Computed values

formula & symmetry & functional & computed maximum gap around the Fermi energy [eV] & computed HOMO-LUMO energy gap ΔE$_{HL}$ [eV] \\
\hline
Al$_2$InN$_6$Sc$_3$ & #156 & r2SCAN meta-GGA & 0.957 & 0.957 \\